First-principles data

PBEsol on HSE06 geometries run on monoclinic ZrO₂ [P2₁/c], Mg_Zr-N_O pair, charge +2, spin 1/2, on the O site with 3 Zr at a mean 2.09 Å, about C1 symmetry, nucleus: Zr with 7 O at 2.09 to 2.28 Å, 3.31 Å from the atom with the most spin (remark: the isotropic part is numerically unsure by about 3 MHz; the isotropic part lacks core polarization) finished: ⁹¹Zr isotropic hyperfine coupling constant = -18.1 MHz
HSE06 hybrid DFT run on HfZrO4 [Pc], F on O's site next to N on O's site, polar orthorhombic phase, Hf and Zr in alternate (001) planes, charge -1, spin 1/2, on the O site with 1 Hf and 2 Zr at a mean 2.11 Å and the O site with 2 Hf and 2 Zr at a mean 2.19 Å, about C1 symmetry, nucleus: Zr with 6 O at 2.11 to 2.41 Å and 1 F at 2.17 Å, with the most spin (remark: hardly checked against measurements for such a metal; much of the isotropic part may be the PAW potential's error; the isotropic part is numerically unsure by about 3 MHz; the orbital term is left out, and may be large; the isotropic part lacks core polarization) finished: ⁹¹Zr isotropic hyperfine coupling constant = 81.3 MHz
r2SCAN on HSE06 geometries run on zircon-type ZrSiO₄, N_O-V_O pair, charge +2, spin 1/2, about Cs symmetry, nucleus: Zr with 6 O at 2.05 to 2.33 Å and 1 N at 2.23 Å, 2.23 Å from the atom with the most spin (remark: the isotropic part is numerically unsure by about 3 MHz; the isotropic part lacks core polarization; in a test radical the isotropic part was over 25% off the all-electron value) finished: ⁹¹Zr isotropic hyperfine coupling constant = 15.6 MHz
HSE06 hybrid DFT run on polar orthorhombic HfO₂ [Pca2₁], La_Hf-Zr_Hf pair, charge 0, spin 1/2, about C1 symmetry, nucleus: Zr with 7 O at 1.98 to 2.31 Å, part of the defect, 3.69 Å from the atom with the most spin (remark: a lower, rearranged state exists; the isotropic part is numerically unsure by about 3 MHz; the electron may be partly the host's own; the isotropic part lacks core polarization) finished: ⁹¹Zr isotropic hyperfine coupling constant = 0.19 MHz